First-principles data

Crystal & Case & Functional & Remark & Thermodynamic threshold energy at 0 K [eV] \\
\hline
gas-phase dissociative electron attachment e⁻ + MoO2Cl2(NMe3) → MoO2Cl2⁻ + NMe3 & - & r2SCAN-D4//ωB97X-D3(BJ) & not checked against measurements & -1.55 \\
the gas-phase dissociative ionization e⁻ + HfCp(OMe)2 → HfCp(OMe) + OCH3⁺ (rearranged) + 2 e⁻ & - & B2GP-PLYP-D3(BJ)//ωB97X-D3(BJ) & not checked against measurements & 12.31 \\
process SiH$_3$(OAc)(g) + e⁻ → SiH$_2$(OAc)(g) + H⁺(g) + 2e⁻ & - & CCSD(T)//ωB97X-D3(BJ) & not checked against measurements & 17.59 \\
gas-phase dissociative attachment (e + AuCl(PH$_3$) → PH$_3$ + AuCl⁻) & - & CCSD(T)//ωB97X-D3(BJ) & not checked against measurements & 0.25 \\
EI fragmentation CF$_3$COF + e⁻ → [FCO]⁺ + CF$_3$ + 2e⁻ (gas phase) & parent molecule: trifluoroacetyl fluoride & CCSD(T)//ωB97X-D3(BJ) & - & 13.17 \\
gas-phase dissociative ionization e⁻ + V(O)Me → VMe⁺ + O + 2 e⁻ & - & ωB97M-V//ωB97X-D3(BJ) & not checked against measurements; unsure, as CCSD(T) disagrees; a structure keeps a stray imaginary mode & 12.91 \\
gas-phase ion-pair process e⁻ + ZrCl$_3$(O$_2$CH) → ZrCl$_3$⁺ + O$_2$CH⁻ + e⁻ & - & B2GP-PLYP-D3(BJ)//ωB97X-D3(BJ) & not checked against measurements & 9.69 \\
TeS(g) + e⁻ → Te(g) + S⁻(g) & - & B2GP-PLYP-D3(BJ)//ωB97X-D3(BJ) & not checked against measurements & 1.22 \\
gas-phase dissociative ionization e⁻ + iPrNH2 → (CH3)2CNH2 + H⁺ + 2 e⁻ & parent molecule: isopropylamine & r2SCAN-D4//ωB97X-D3(BJ) & - & 17.17 \\
gas-phase dissociative ionization e⁻ + Cu(hfac)(vtms) → Cu(hfac) + SiMe3(vinyl)⁺ + 2 e⁻ & hfac: hexafluoroacetylacetonato, vtms: vinyltrimethylsilane & PBE0-D3(BJ)//ωB97X-D3(BJ) & not checked against measurements & 10.80 \\
the gas-phase dissociative ionization e⁻ + AlH(NCO) → Al(NCO) + H⁺ + 2 e⁻ & - & r2SCAN-D4//ωB97X-D3(BJ) & not checked against measurements & 15.42 \\
gas-phase ion-pair formation e⁻ + PbMe → Pb⁺ + CH3⁻ + e⁻ & - & CCSD(T)//ωB97X-D3(BJ) & not checked against measurements & 8.51 \\
gas-phase dissociative electron attachment e⁻ + GaMe2(vinyl) → GaMe2 + C2H3⁻ & - & r2SCAN-D4//ωB97X-D3(BJ) & not checked against measurements & 2.89 \\
dissociative attachment of a free electron to COS (gas phase, products CS⁻ and O) & - & CCSD(T)//ωB97X-D3(BJ) & not checked against measurements & 6.78 \\
gas-phase dissociative electron attachment e⁻ + SiMe3(NCO) → SiMe2(NCO)⁻ + CH3 & - & PBE0-D3(BJ)//ωB97X-D3(BJ) & not checked against measurements & 2.45 \\
F⁻ formation from gaseous GaH$_2$F by electron-induced ion-pair dissociation, leaving GaH$_2$⁺ & - & B2GP-PLYP-D3(BJ)//ωB97X-D3(BJ) & not checked against measurements & 9.29 \\
gas-phase dissociative ionization e⁻ + GeCl(OMe) → Ge(OMe) + Cl⁺ + 2 e⁻ & - & B2GP-PLYP-D3(BJ)//ωB97X-D3(BJ) & not checked against measurements & 17.16 \\
gas-phase dissociative ionization e⁻ + ZnCl(OEt) → Zn(OEt)⁺ + Cl + 2 e⁻ & - & B2GP-PLYP-D3(BJ)//ωB97X-D3(BJ) & not checked against measurements & 12.59 \\
CF$_3$CF$_2$CFCF$_2$CF$_2$CF$_3$ + F⁻ channel of DEA to gaseous C$_6$F$_{14}$ & parent molecule: perfluorohexane & r2SCAN-D4//ωB97X-D3(BJ) & not checked against measurements & 1.37 \\
gas-phase dissociative ionization e⁻ + RhCp(C2H4) → Rh(C2H4) + Cp⁺ + 2 e⁻ & - & ωB97M-V//ωB97X-D3(BJ) & not checked against measurements & 11.44 \\
dissociative attachment of a free electron to TaCl$_2$(NH$_2$) (gas phase, products TaCl(NH$_2$)⁻ and Cl) & - & r2SCAN-D4//ωB97X-D3(BJ) & not checked against measurements; a ground state's spin is unsure & 4.41 \\
CI + Br⁻ channel of DEA to gaseous CBrI & - & ωB97M-V//ωB97X-D3(BJ) & not checked against measurements & -0.55 \\
gas-phase dissociative electron attachment e⁻ + B(CH2Ph)Cl2 → BCl2 + CH2Ph⁻ & - & PBE0-D3(BJ)//ωB97X-D3(BJ) & not checked against measurements & 2.99 \\
gas-phase dissociative electron attachment e⁻ + WOF4(NHMe2) → WF4(NHMe2)⁻ (as loosely held pieces) + O & - & r2SCAN-D4//ωB97X-D3(BJ) & not checked against measurements; a ground state's spin is unsure & 6.75 \\